Relaxed structures from a DFT study of interstitial N in MgZnSe2 (P-4m2)

They can include metastable forms and reference structures, such as a clean host or a free molecule. Learned potentials proposed many of the starting structures, and made any amorphous part.

A periodic cell (Mg24NSe48Zn24, charge -1), relaxed in r2SCAN+rVV10:
97
Lattice="0 8.1612 11.6317 8.1612 -12.2419 0 8.1612 12.2419 0" pbc="T T T"
Mg 12.268 -4.156 0.035
Mg 8.165 -4.064 0.007
Mg 4.088 -3.99 0.017
Mg 12.214 -0.013 0.032
Mg 12.188 4.099 0.011
Mg 8.162 8.143 0.017
Mg 8.024 0.069 0.065
Mg 3.912 0.276 0.105
Mg 3.901 3.814 0.096
Mg 8.01 4.002 0.062
N 3.397 2.047 1.019
Se 5.337 2.052 1.326
Se 8.136 -10.206 1.481
Se 8.178 -6.122 1.513
Se 12.251 -2.076 1.535
Se 8.165 -2.021 1.539
Se 4.101 -1.917 1.514
Se 12.349 2.049 1.525
Se 4.094 6.003 1.515
Se 8.152 6.091 1.539
Se 12.241 6.165 1.513
Se 8.173 10.194 1.535
Se 8.423 2.037 1.663
Zn 2.226 2.046 2.551
Zn 10.23 -6.158 2.911
Zn 6.131 -6.109 2.885
Zn 6.126 -2.009 2.911
Zn 10.21 -2.047 2.923
Zn 14.354 2.039 2.927
Zn 6.115 6.082 2.922
Zn 10.205 6.132 2.907
Zn 6.135 10.192 2.922
Zn 10.24 10.244 2.913
Zn 10.423 2.035 3.008
Zn 6.524 2.038 3.351
Se 2.123 0.092 4.203
Se 2.106 3.99 4.195
Se 6.103 -4.077 4.284
Se 10.189 -4.104 4.285
Se 10.282 -0.03 4.349
Se 10.276 4.114 4.332
Se 14.32 4.1 4.285
Se 6.113 8.146 4.3
Se 10.199 8.184 4.283
Se 6.174 12.235 4.307
Se 6.225 -0.088 4.473
Se 6.218 4.161 4.479
Mg 8.144 -4.104 5.809
Mg 4.077 0.001 5.835
Mg 0.079 4.05 5.753
Mg 4.061 4.051 5.826
Mg 12.309 4.123 5.846
Mg 4.065 8.151 5.816
Mg 8.162 8.18 5.822
Mg 12.23 8.171 5.822
Mg 8.261 12.263 5.773
Mg 8.281 -0.041 5.934
Mg 12.32 -0.014 5.865
Mg 8.282 4.136 5.928
Se 8.15 -6.163 7.304
Se 12.251 2.066 7.333
Se 4.062 6.101 7.324
Se 8.162 10.23 7.329
Se 8.181 14.287 7.325
Se 8.146 -2.106 7.38
Se 4.07 2.028 7.376
Se 8.173 2.052 7.377
Se 8.205 6.183 7.401
Se 12.242 6.153 7.377
Se 4.072 10.175 7.351
Se 12.205 10.198 7.365
Zn 6.091 -2.05 8.742
Zn 10.191 -2.072 8.745
Zn 6.115 2.045 8.75
Zn 10.226 2.064 8.745
Zn 2.021 6.097 8.7
Zn 14.295 6.108 8.732
Zn 6.105 6.157 8.715
Zn 6.119 10.202 8.748
Zn 6.134 14.257 8.716
Zn 10.223 6.176 8.803
Zn 10.168 10.205 8.759
Zn 10.183 14.257 8.761
Se 6.072 -0.002 10.113
Se 10.146 0.011 10.054
Se 2.043 4.075 10.12
Se 6.125 4.102 10.109
Se 10.228 4.099 10.14
Se 14.293 4.069 10.109
Se 1.991 8.112 10.072
Se 14.241 8.142 10.112
Se 6.021 8.152 10.101
Se 6.014 12.257 10.092
Se 10.139 8.195 10.191
Se 10.11 12.232 10.163
Mg 8.135 -0.008 11.608
Mg 16.295 8.152 11.619

A periodic cell (Mg24NSe48Zn24, charge +1, atomic moments summing to 1.3 μB), relaxed in r2SCAN+rVV10 with forces of up to 0.10 eV/Å left:
97
Lattice="0 8.1612 11.6317 8.1612 -12.2419 0 8.1612 12.2419 0" pbc="T T T"
Mg 3.986 0.002 0.192
Mg 8.236 12.245 0.177
Se 8.167 -6.108 1.511
Se 8.148 -2.018 1.5
Se 12.258 -2.02 1.502
Se 8.178 2.04 1.486
Se 12.248 2.038 1.489
Se 4.093 6.133 1.511
Se 8.181 6.114 1.507
Se 12.24 6.116 1.51
Se 8.177 -10.137 1.557
Se 4.078 -2.098 1.569
Se 4.089 2.105 1.561
Se 8.164 10.145 1.562
Zn 10.203 -2.001 2.85
Zn 6.121 -6.11 2.883
Zn 10.211 -6.112 2.879
Zn 6.138 -2.046 2.913
Zn 2.049 2.062 2.942
Zn 6.165 2.056 2.881
Zn 10.212 2.058 2.876
Zn 14.268 2.06 2.879
Zn 6.14 6.128 2.878
Zn 10.207 6.118 2.902
Zn 6.109 10.193 2.909
Zn 10.199 10.161 2.943
Se 10.208 -4.053 4.239
Se 14.318 0.015 4.248
Se 6.12 -4.086 4.284
Se 2.041 -0.011 4.285
Se 6.102 0.014 4.255
Se 10.204 0.018 4.256
Se 2.043 4.112 4.294
Se 6.171 4.09 4.255
Se 10.208 4.084 4.282
Se 14.254 4.091 4.26
Se 10.204 8.131 4.317
Se 6.137 8.153 4.278
Mg 8.181 -4.074 5.75
Mg 8.143 0.057 5.744
Mg 12.273 0.073 5.729
Mg 4.126 4.026 5.736
Mg 4.078 8.163 5.741
Mg 4.082 -0.023 5.809
Mg 16.29 4.037 5.753
Mg 8.178 4.106 5.815
Mg 12.241 4.109 5.814
Mg 8.157 8.152 5.822
Mg 12.252 8.156 5.82
Mg 8.163 12.222 5.815
Se 4.145 10.249 7.238
Se 8.116 -6.14 7.269
Se 8.126 -2.005 7.266
Se 4.088 2.03 7.318
Se 8.173 2.054 7.325
Se 12.248 2.059 7.324
Se 4.144 6.085 7.25
Se 8.155 10.184 7.35
Se 12.261 10.186 7.349
Se 8.168 14.276 7.324
Se 8.159 6.131 7.361
Se 12.26 6.135 7.359
Zn 10.22 -1.585 8.388
Zn 2.048 5.68 8.384
Zn 6.122 -2.038 8.749
Zn 6.128 2.046 8.694
Zn 10.21 2.119 8.699
Zn 10.209 6.15 8.726
Zn 6.13 10.2 8.745
Zn 10.207 10.176 8.714
Zn 10.212 14.218 8.693
Zn 6.127 14.287 8.699
Zn 6.131 6.125 8.752
Zn 14.279 6.127 8.758
Se 2.147 8.168 9.364
Se 6.128 0.012 10.086
Se 10.214 0.069 10.104
Se 2.043 4.027 10.099
Se 6.126 4.076 10.094
Se 10.21 4.114 10.107
Se 14.289 4.077 10.095
Se 5.962 8.166 10.134
Se 10.205 8.166 10.127
Se 14.434 8.169 10.131
Se 6.127 12.249 10.086
Se 10.21 12.214 10.089
N 2.022 8.166 11.097
Mg 8.15 0.019 11.619
Mg 4.101 4.071 11.626
Mg 8.165 4.093 11.626
Mg 12.25 4.092 11.627
Mg 8.099 8.168 11.585
Mg 12.304 8.166 11.589
Mg 8.17 12.247 11.61
Mg 12.246 12.245 11.615
Mg 4.11 12.262 11.623
Mg 8.148 16.313 11.626

A periodic cell (Mg24NSe48Zn24, atomic moments summing to 0.7 μB), relaxed in r2SCAN+rVV10:
97
Lattice="0 8.1612 11.6317 8.1612 -12.2419 0 8.1612 12.2419 0" pbc="T T T"
Mg 12.273 -4.075 0.145
Mg 8.047 8.185 0.132
Se 8.164 -10.188 1.513
Se 8.171 -6.1 1.508
Se 4.103 -2.015 1.505
Se 8.162 -2.027 1.491
Se 4.087 2.047 1.498
Se 8.148 2.053 1.497
Se 12.234 2.056 1.511
Se 12.247 6.133 1.519
Se 12.225 -1.965 1.56
Se 4.059 6.067 1.571
Se 8.172 6.079 1.551
Se 8.187 10.276 1.559
Zn 6.127 -6.099 2.884
Zn 10.186 -6.131 2.925
Zn 6.132 -2.012 2.886
Zn 10.183 -2.008 2.889
Zn 14.279 2.048 2.884
Zn 2.053 2.056 2.883
Zn 6.118 2.053 2.89
Zn 10.185 2.058 2.882
Zn 6.123 6.107 2.911
Zn 10.208 6.12 2.901
Zn 6.126 10.217 2.896
Zn 10.234 10.232 2.89
Se 6.124 -4.054 4.263
Se 10.229 -4.057 4.254
Se 2.077 0.023 4.268
Se 6.119 0.022 4.281
Se 10.162 0.024 4.27
Se 14.279 0.019 4.277
Se 2.054 4.073 4.293
Se 6.117 4.07 4.302
Se 10.19 4.083 4.282
Se 14.285 4.094 4.262
Se 6.12 8.161 4.271
Se 10.183 8.181 4.255
Mg 8.187 -4.011 5.75
Mg 8.184 12.21 5.747
Mg 8.162 -8.16 5.778
Mg 4.089 0.044 5.821
Mg 8.146 0.033 5.818
Mg 12.21 -0.031 5.755
Mg 4.083 4.079 5.83
Mg 8.158 4.083 5.815
Mg 12.243 4.092 5.773
Mg 4.083 8.148 5.807
Mg 8.158 8.158 5.799
Mg 12.224 8.22 5.756
Se 8.222 -6.064 7.239
Se 8.153 -2.013 7.329
Se 12.158 2.018 7.253
Se 4.077 6.119 7.349
Se 8.17 6.124 7.336
Se 12.189 6.167 7.257
Se 4.072 10.2 7.317
Se 8.158 10.203 7.313
Se 12.245 10.23 7.322
Se 8.211 14.245 7.258
Se 4.076 2.058 7.374
Se 8.155 2.059 7.356
Zn 14.272 6.307 8.491
Zn 6.075 14.105 8.489
Zn 6.115 -2.013 8.711
Zn 10.198 -2.036 8.702
Zn 10.19 2.046 8.739
Zn 6.116 2.056 8.742
Zn 2.031 6.088 8.749
Zn 6.124 6.114 8.711
Zn 10.201 6.132 8.724
Zn 6.115 10.2 8.691
Zn 10.197 10.222 8.691
Zn 10.184 14.338 8.758
Se 6.562 16.318 9.526
Se 6.117 0.009 10.111
Se 10.199 -0.001 10.096
Se 6.156 4.094 10.119
Se 10.317 4.092 10.109
Se 2.034 8.166 10.085
Se 6.12 8.167 10.074
Se 10.201 8.184 10.082
Se 14.279 8.165 10.071
Se 6.108 12.255 10.07
Se 10.198 12.254 10.088
Se 10.169 16.339 10.19
N 6.049 16.351 11.294
Mg 8.162 -4.061 11.611
Mg 8.161 0.014 11.629
Mg 4.1 4.095 11.627
Mg 8.229 4.093 11.601
Mg 4.08 8.175 11.602
Mg 8.156 8.176 11.605
Mg 12.236 8.181 11.61
Mg 4.074 12.251 11.616
Mg 8.156 12.256 11.604
Mg 12.229 12.258 11.626

A periodic cell (Mg24NSe48Zn24, charge +2, atomic moments summing to 0.7 μB), relaxed in r2SCAN+rVV10 with forces of up to 0.10 eV/Å left:
97
Lattice="0 8.1612 11.6317 8.1612 -12.2419 0 8.1612 12.2419 0" pbc="T T T"
Mg 8.111 -8.146 0.019
Mg 4.131 -4.117 0.003
Mg 0.167 0.044 0.051
Mg 3.978 -0.028 0.103
Se 8.181 -10.174 1.542
Se 8.169 -6.112 1.522
Se 4.07 -2.092 1.532
Se 8.163 -2.038 1.491
Se 12.281 -2.023 1.477
Se 8.184 2.019 1.472
Se 12.273 2.019 1.493
Se 4.062 2.062 1.508
Se 4.098 6.13 1.499
Se 8.187 6.118 1.494
Se 12.251 6.092 1.515
Se 8.214 10.203 1.486
Zn 10.224 -2.014 2.824
Zn 6.152 2.034 2.83
Zn 6.15 10.213 2.848
Zn 6.124 -6.127 2.888
Zn 10.222 -6.126 2.866
Zn 6.14 -2.053 2.877
Zn 2.048 2.04 2.929
Zn 10.226 2.043 2.858
Zn 14.281 2.028 2.896
Zn 6.148 6.126 2.862
Zn 10.212 6.105 2.893
Zn 10.207 10.162 2.932
Se 10.222 -4.062 4.221
Se 6.068 0.007 4.215
Se 10.204 -0.004 4.245
Se 6.192 4.069 4.21
Se 6.162 8.174 4.238
Se 6.12 -4.089 4.269
Se 2.034 -0.018 4.282
Se 14.298 -0.025 4.281
Se 2.061 4.094 4.279
Se 10.224 4.062 4.266
Se 14.283 4.074 4.277
Se 10.209 8.13 4.293
Mg 8.191 -4.064 5.71
Mg 8.112 0.096 5.675
Mg 4.16 3.968 5.688
Mg 4.1 8.133 5.695
Mg 8.164 -8.19 5.76
Mg 4.074 -0.036 5.798
Mg 12.236 0.015 5.751
Mg 8.189 4.095 5.79
Mg 12.251 4.065 5.807
Mg 12.252 8.138 5.802
Mg 8.168 8.154 5.804
Mg 8.168 12.229 5.818
Se 8.05 -1.974 7.213
Se 4.208 6.045 7.219
Se 8.216 -6.085 7.339
Se 4.092 2.013 7.312
Se 8.169 2.046 7.308
Se 12.247 2.009 7.33
Se 8.191 6.125 7.336
Se 12.296 6.109 7.338
Se 8.127 10.183 7.343
Se 12.228 10.171 7.33
Se 8.176 14.288 7.325
Se 4.027 10.131 7.396
Zn 10.048 -1.347 8.324
Zn 2.157 5.437 8.288
Zn 6.065 -2.026 8.737
Zn 6.131 2.028 8.688
Zn 10.198 2.16 8.689
Zn 10.242 6.146 8.705
Zn 10.185 10.163 8.705
Zn 10.217 14.163 8.691
Zn 6.134 14.273 8.697
Zn 6.195 6.082 8.751
Zn 14.288 6.119 8.763
Zn 6.159 10.178 8.794
Se 2.195 8.191 9.074
Se 6.12 0.003 10.085
Se 10.181 0.131 10.137
Se 6.142 4.05 10.091
Se 10.219 4.127 10.101
Se 14.298 4.067 10.08
Se 5.999 8.122 10.123
Se 10.23 8.154 10.104
Se 14.457 8.177 10.095
Se 6.126 12.241 10.089
Se 10.206 12.185 10.095
Se 10.228 16.207 10.116
N 2.086 8.213 10.763
Mg 8.177 4.074 11.621
Mg 12.26 4.086 11.613
Mg 8.136 8.143 11.577
Mg 12.333 8.165 11.569
Mg 8.169 12.238 11.617
Mg 12.245 12.227 11.617
Mg 4.11 12.254 11.624
Mg 8.148 16.317 11.619

A periodic cell (Mg12NSe24Zn12, charge -1), relaxed in r2SCAN+rVV10 with forces of up to 0.13 eV/Å left:
49
Lattice="-4.0806 -8.1612 -5.8158 4.0806 -8.1612 5.8158 -8.1612 4.0806 5.8158" pbc="T T T"
Zn -2.048 -10.169 -2.866
Zn -6.152 -6.059 -2.873
Se -6.106 -8.102 -1.474
Se -2.037 -8.103 -1.484
Se -6.144 -4.02 -1.452
Se -2.024 -4.035 -1.479
Se -2.15 -12.17 -1.417
Mg -8.465 -3.898 -0.158
Mg -4.087 -4.06 0.012
Mg -0.077 -12.143 0.077
Mg -8.13 -8.104 0.081
Mg -4.067 -8.109 0.066
Mg -0.011 -8.077 0.056
Mg -0.016 -4.016 0.087
Mg -4.176 -12.201 0.271
Se -8.231 -5.967 1.474
Se 0.048 -1.882 1.474
Se 0.004 -14.195 1.582
Se -0.05 -10.107 1.597
Se -4.088 -6.056 1.581
Se -0.039 -6.052 1.618
Se -4.041 -2.055 1.567
Se -8.135 -2.019 1.565
Se -4.181 -10.053 1.67
Zn -2.107 -10.162 2.948
Zn 2.026 -10.19 2.909
Zn -6.194 -5.982 2.861
Zn -6.107 -2.14 2.923
Zn -10.183 -1.98 2.925
Zn -1.973 -1.96 2.924
Zn -2.075 -6.055 3.019
Zn 2.027 -6.045 2.981
Zn -6.256 -10.108 3.345
Se -5.43 -12.747 3.412
Se 2.207 -8.152 4.27
Se -6.234 -7.91 4.346
Se -2.037 -8.126 4.352
Se -6.097 -4.071 4.39
Se -2.021 -3.991 4.365
Se -6.127 -0.212 4.411
N -6.149 -11.487 4.733
Mg -7.842 -12.019 5.672
Mg 0.121 -8.29 5.712
Mg -4.159 -8.218 5.761
Mg -4.034 -4.017 5.941
Se 0.086 -6.318 7.234
Se -4.176 -6.204 7.267
Se -4.054 -1.969 7.476
Zn -2.196 -6.644 8.59

A periodic cell (Mg12NSe24Zn12, charge +1, atomic moments summing to 1.4 μB), relaxed in r2SCAN+rVV10 with forces of up to 0.25 eV/Å left:
49
Lattice="-4.0806 -8.1612 -5.8158 4.0806 -8.1612 5.8158 -8.1612 4.0806 5.8158" pbc="T T T"
Zn -6.136 -6.14 -2.886
Se -6.08 -4.077 -1.574
Se -6.134 -8.177 -1.508
Se -2.011 -8.04 -1.5
Se -2.017 -4.032 -1.522
Se -1.563 -11.583 -1.422
Mg -8.119 -4.005 -0.084
Mg -4.09 -8.218 -0.01
Mg -4.069 -4.1 -0.018
Se -4.058 -10.331 1.412
Se 0.061 -10.149 1.546
Se -4.093 -6.157 1.477
Se -0.055 -6.102 1.508
Se -8.092 -6.046 1.458
Se -4.075 -2.084 1.524
Se -8.157 -1.999 1.488
Se -0.011 -2.034 1.526
Se 0.013 -14.337 1.562
Zn -10.174 -5.639 2.599
Zn -6.106 -10.248 2.829
Zn -2.053 -10.226 2.844
Zn 1.898 -6.232 2.942
Zn -6.072 -6.075 2.906
Zn -2.096 -6.126 2.885
Zn -6.121 -2.029 2.876
Zn -2.068 -2.037 2.936
Zn -10.158 -1.949 2.911
Se -6.032 -8.179 4.211
Se -2.006 -8.187 4.221
Se -6.108 -12.243 4.26
Se 2.039 -8.21 4.329
N 1.466 -4.828 4.319
Se -6.095 -4.056 4.275
Se -2.073 -4.096 4.272
Se -6.119 -0.005 4.271
Mg -0.018 -4.3 5.725
Mg -0.019 -8.229 5.815
Mg -3.997 -8.128 5.768
Mg -8.101 -4.052 5.808
Mg -4.086 -4.014 5.85
Mg -8.132 0.005 5.8
Mg -4.106 0.005 5.815
Mg -7.736 -8.183 6.067
Se -4.057 -6.099 7.308
Se 0.006 -6.21 7.359
Se -4.171 -1.982 7.42
Zn -6.049 -6.101 8.729
Zn -2.038 -6.131 8.714
Mg -4.059 -4.084 11.599

A periodic cell (Mg12NSe24Zn12, atomic moments summing to 0.7 μB), relaxed in r2SCAN+rVV10 with forces of up to 0.12 eV/Å left:
49
Lattice="-4.0806 -8.1612 -5.8158 4.0806 -8.1612 5.8158 -8.1612 4.0806 5.8158" pbc="T T T"
Zn -2.042 -10.183 -2.909
Zn -6.034 -5.992 -2.872
Se -2.053 -8.134 -1.553
Se -2.046 -4.069 -1.551
Se -6.143 -3.925 -1.552
Se -2.053 -12.207 -1.523
N -5.531 -7.198 -1.436
Se -6.222 -8.917 -1.269
Mg -4.132 -7.929 -0.066
Mg -4.116 -4.101 -0.074
Mg -0.019 -8.116 -0.013
Mg -8.149 -4.035 -0.014
Mg -4.052 -12.144 0.065
Se -4.133 -2.054 1.433
Se 0.036 -14.234 1.474
Se 0.014 -10.151 1.508
Se -4.03 -10.046 1.518
Se -8.14 -6.086 1.516
Se 0.007 -6.079 1.518
Se -8.152 -2.003 1.509
Se 0.015 -2.026 1.471
Se -4.049 -6.023 1.59
Zn -2.087 -2.314 2.654
Zn -6.065 -10.145 2.888
Zn -2.026 -10.085 2.893
Zn -6.101 -6.072 2.926
Zn -2.008 -6.129 2.929
Zn 2.013 -6.113 2.945
Zn -10.191 -2.024 2.874
Zn -6.117 -2.025 2.888
Se -6.104 -12.187 4.279
Se 2.033 -8.155 4.298
Se -6.108 -8.113 4.288
Se -2.012 -8.108 4.331
Se -2.015 -4.131 4.326
Se -6.122 -4.028 4.3
Se -6.103 0.034 4.251
Mg -8.154 -12.195 5.787
Mg -8.156 -8.106 5.795
Mg -4.074 -8.115 5.818
Mg 0.026 -8.099 5.84
Mg -4.085 -4.061 5.826
Mg -8.154 0.01 5.761
Mg -4.21 -0.024 5.926
Se -4.057 -6.09 7.361
Se 0.08 -6.078 7.389
Se -4.105 -2.063 7.417
Zn -6.12 -6.101 8.711
Zn -1.996 -6.057 8.715

A periodic cell (Mg12NSe24Zn12, atomic moments summing to 0.7 μB), relaxed in r2SCAN+rVV10:
49
Lattice="-4.0806 -8.1612 -5.8158 4.0806 -8.1612 5.8158 -8.1612 4.0806 5.8158" pbc="T T T"
Zn -6.106 -6.166 -2.974
Zn -2.209 -6.157 -2.714
Se -2.028 -12.251 -1.552
Se -6.072 -4.132 -1.613
Se -6.127 -8.162 -1.534
Se -2.067 -8.227 -1.461
Se -2.08 -4.042 -1.458
Mg -8.186 -4.055 -0.212
Mg -4.117 -8.2 0.025
Mg -8.13 -8.074 0.042
Mg -4.135 -4.08 0.021
Mg -0.001 -4.072 0.012
Se 0.043 -14.313 1.489
Se -4.09 -10.24 1.523
Se 0.025 -10.22 1.501
Se -4.088 -6.135 1.502
Se 0.012 -6.127 1.5
Se -8.176 -5.978 1.493
Se -4.105 -2.033 1.532
Se -0.007 -2.031 1.527
Se -8.159 -1.591 2.064
Zn -6.153 -10.233 2.876
Zn -2.02 -10.223 2.869
Zn -10.202 -6.128 2.89
Zn -6.135 -6.119 2.853
Zn -2.03 -6.119 2.865
Zn -2.046 -2.041 2.904
Zn -5.956 -2.078 3.116
Se -6.186 -12.322 4.156
Se -6.188 -8.159 4.189
Se -1.998 -8.164 4.207
Se 2.057 -8.194 4.246
Se -6.09 -4.155 4.337
Se -2.031 -4.089 4.263
Se -6.088 0.043 4.348
Mg -4.102 -8.298 5.621
Mg -8.145 -8.165 5.796
Mg 0.002 -8.186 5.761
Mg -8.15 -4.095 5.818
Mg -4.037 -4.093 5.825
Mg 0.006 -4.097 5.787
N -4.11 -10.288 6.12
Se -4.097 -6.198 7.206
Se 0.01 -6.156 7.29
Se -4.096 -2.016 7.295
Zn -2.086 -6.203 8.604
Zn -6.073 -6.153 8.664
Zn -6.114 -2.056 8.708
Mg -4.057 -4.109 11.587

A periodic cell (Mg12NSe24Zn12, charge +2, net moment 1 μB), relaxed in HSE06 with forces of up to 0.13 eV/Å left:
49
Lattice="-4.0806 -8.1612 -5.8158 4.0806 -8.1612 5.8158 -8.1612 4.0806 5.8158" pbc="T T T"
Zn -2.051 -10.185 -2.828
Zn -6.069 -6.144 -2.809
Zn -2.044 -6.09 -2.777
Se -6.117 -8.192 -1.468
Se -2.028 -12.203 -1.428
Se -2.047 -8.166 -1.423
Se -6.268 -4.116 -1.415
Se -2.101 -4.053 -1.419
Mg -8.189 -8.055 -0.041
Mg -0.051 -12.191 0.15
Mg -4.094 -8.182 0.054
Mg -0.024 -8.138 0.105
Mg -4.169 -4.122 0.068
Mg -12.03 -4.004 0.095
Mg -0.073 -4.048 0.089
Mg -8.293 -4.044 0.164
Se -4.093 -2.048 1.545
Se 0.028 -14.241 1.621
Se -4.105 -6.17 1.595
Se -8.18 -6.117 1.593
Se 0.002 -6.092 1.595
Se -8.191 -1.977 1.608
Se 0.042 -1.99 1.552
Se -0.006 -10.159 1.656
Se -4.184 -10.33 1.769
Zn -6.313 -9.403 2.606
Zn -2.041 -6.119 2.944
Zn -6.117 -2.104 2.938
Zn -2.031 -2.022 2.889
Zn 2.049 -10.198 3.029
Zn 1.993 -6.068 3.01
Zn -6.134 -5.994 2.96
Zn -1.989 -10.213 3.102
Se -5.942 -12.161 3.252
Se 2.27 -8.126 4.33
Se -2.038 -4.055 4.291
Se -1.986 -8.133 4.379
Se -6.149 -4.045 4.392
Se -6.183 -0.075 4.363
Se -6.147 -7.979 4.459
N -6.059 -12.134 4.911
Mg 0.168 -8.251 5.75
Mg -0.028 -4.108 5.794
Mg -4.051 -4.024 5.79
Mg -4.032 -8.143 5.863
Se 0.12 -6.194 7.283
Se -4.191 -1.944 7.295
Se -4.033 -6.033 7.412
Zn -1.937 -6.824 8.311

A periodic cell (Mg12NSe24Zn12, charge +1, net moment 2 μB), relaxed in HSE06 with forces of up to 0.22 eV/Å left:
49
Lattice="-4.0806 -8.1612 -5.8158 4.0806 -8.1612 5.8158 -8.1612 4.0806 5.8158" pbc="T T T"
Mg -3.992 -8.13 -5.573
Zn -2.035 -10.199 -2.823
Zn -6.159 -6.075 -2.814
Zn -2.047 -6.051 -2.815
Se -2.005 -12.237 -1.455
Se -6.133 -8.142 -1.497
Se -2.003 -8.127 -1.491
Se -6.325 -4.044 -1.422
Se -2.104 -4.038 -1.416
N -10.229 -4.068 -0.507
Mg -8.172 -8.098 -0.007
Mg -4.057 -8.078 -0.035
Mg -4.202 -4.057 0.038
Mg 0 -12.213 0.087
Mg -0.004 -8.151 0.074
Mg -0.057 -4.061 0.079
Mg -8.287 -4.053 0.268
Se -4.02 -10.145 1.462
Se -4.102 -2.011 1.542
Se -0.023 -14.202 1.649
Se 0.017 -10.181 1.608
Se -8.153 -6.161 1.619
Se -4.084 -6.097 1.558
Se 0.037 -6.111 1.577
Se -0.002 -2.061 1.631
Se -8.166 -1.945 1.625
Zn -6.11 -9.733 2.599
Zn -2.027 -6.105 2.917
Zn -2.075 -2.032 2.943
Zn -2.038 -10.194 2.972
Zn 2.054 -10.2 2.992
Zn -6.096 -6.069 2.963
Zn 2.055 -6.101 2.986
Zn -6.107 -2.044 2.962
Se -5.963 -12.225 3.6
Se 2.245 -8.15 4.348
Se -1.98 -8.143 4.314
Se -2.052 -4.074 4.314
Se -6.12 -8.117 4.357
Se -6.137 -4.058 4.351
Se -6.168 -0.001 4.36
Mg -4.031 -8.19 5.791
Mg 0.122 -8.198 5.757
Mg -4.077 -4.065 5.808
Mg -0.006 -4.064 5.789
Se -4.131 -6.136 7.295
Se 0.053 -6.143 7.276
Se -4.121 -1.999 7.303
Zn -2.038 -6.551 8.412

A periodic cell (Mg12NSe24Zn12, net moment 1 μB), relaxed in HSE06:
49
Lattice="-4.0806 -8.1612 -5.8158 4.0806 -8.1612 5.8158 -8.1612 4.0806 5.8158" pbc="T T T"
Zn -6.147 -6.141 -2.862
Zn -2.04 -10.182 -2.847
Se -1.579 -4.101 -2.103
Se -2.069 -12.245 -1.495
Se -2.091 -8.112 -1.499
Se -5.986 -4.095 -1.492
Se -6.152 -8.142 -1.438
N -2.115 -4.046 -0.363
Mg -4.096 -12.256 0.046
Mg -0.028 -12.25 -0.001
Mg -0.034 -8.093 -0.017
Mg -8.076 -4.126 -0.031
Mg -8.203 -8.155 0.069
Mg -4.107 -8.149 0.062
Mg -4.035 -4.064 0.187
Mg -0.151 -4.054 0.206
Se -0.116 -14.339 1.435
Se -0.091 -10.166 1.445
Se -8.136 -2.084 1.474
Se -4.08 -10.213 1.557
Se -4.114 -6.155 1.625
Se 0.007 -6.16 1.604
Se -8.171 -6.106 1.571
Se -4.145 -1.983 1.639
Se 0 -1.964 1.621
Zn -10.29 -2.22 2.681
Zn -6.118 -10.216 2.941
Zn -2.049 -10.208 2.952
Zn -6.153 -6.124 2.978
Zn -2.047 -6.131 2.957
Zn 2.044 -6.141 2.963
Zn -6.188 -1.967 3.01
Zn -2.065 -1.998 2.957
Se -6.079 -12.264 4.313
Se -6.138 -8.18 4.338
Se -2.024 -8.178 4.334
Se 2.017 -8.219 4.303
Se -6.143 -4.059 4.327
Se -2.028 -4.062 4.311
Se -6.212 0.025 4.449
Mg -4.077 -8.174 5.814
Mg -4.072 -4.026 5.796
Mg -8.153 4.012 5.768
Mg -0.001 -8.176 5.869
Se -4.039 -6.088 7.271
Se -0.024 -6.132 7.387
Se -4.082 -2.044 7.389
Zn -6.172 -5.961 8.492
Zn -2.07 -6.172 8.785

A periodic cell (Mg12NSe24Zn12, charge -1), relaxed in HSE06 with forces of up to 0.21 eV/Å left:
49
Lattice="-4.0806 -8.1612 -5.8158 4.0806 -8.1612 5.8158 -8.1612 4.0806 5.8158" pbc="T T T"
Zn -6.212 -6.102 -2.881
Se -2.024 -8.058 -1.576
Se -2.127 -4.166 -1.552
Se -2.105 -12.233 -1.522
Se -6.127 -8.139 -1.455
Se -6.312 -4.087 -1.501
Mg -0.07 -12.254 0.002
Mg -0.06 -8.166 0.035
Mg -4.039 -8.111 -0.008
Mg -0.119 -4.072 0.022
Mg -4.221 -4.039 -0.021
Mg -8.425 -3.78 0.119
Mg -8.105 -8.064 0.161
N -8.91 -2.024 1.07
Se -6.966 -2.031 1.343
Se -0.138 -14.291 1.508
Se -4.158 -10.183 1.5
Se -0.086 -10.215 1.541
Se -4.122 -6.072 1.517
Se -0.074 -6.115 1.538
Se -8.165 -5.944 1.541
Se 0.046 -2.021 1.54
Se -3.906 -2.078 1.619
Zn -10.103 -2.014 2.586
Zn -6.195 -10.198 2.929
Zn -2.137 -10.212 2.942
Zn -10.166 -6.074 2.947
Zn -6.138 -6.057 2.916
Zn -2.108 -6.136 2.941
Zn 1.959 -6.144 2.939
Zn 1.955 -10.237 2.96
Zn -1.908 -2.034 3.009
Zn -5.769 -2.052 3.377
Se -6.234 -8.121 4.249
Se -6.261 -12.271 4.258
Se -2.241 -8.155 4.297
Se 1.859 -8.182 4.334
Se -2.053 -4.102 4.363
Se -6.06 -4.171 4.511
Se -6.089 0.065 4.528
Mg 3.948 -8.152 5.8
Mg -4.337 -8.434 5.937
Mg -0.238 -8.252 5.875
Mg -0.02 -4.12 5.876
Mg -4.02 -4.197 5.986
Se -4.161 -6.291 7.399
Se -0.1 -6.183 7.365
Se -4.155 -2.048 7.361
Zn -2.12 -6.193 8.769
